First-principles data

compound & system & theory & remark & Zr 3d5/2 core-level shift with respect to the substrate line [eV] \\
\hline
surface-hydroxylated m-ZrO$_2$(001) (7.5 OH_br/nm²) & surface Zr atom (bonded to 6 O, and to O of the adsorbate; 1.1 Å below the adsorbate-free surface's top heavy atom) beside the adsorbed product of the step O-H* + MoO2Cl2 → O-MoO2Cl* + HCl, adsorbed at a surface density of 0.93 × 10¹⁴ per cm² & HSE06 ΔSCF on r²SCAN+rVV10 geometries & its lab check passed, but had no case like this; the product may have lower forms; less sure for a transition metal in a compound & -0.12 \\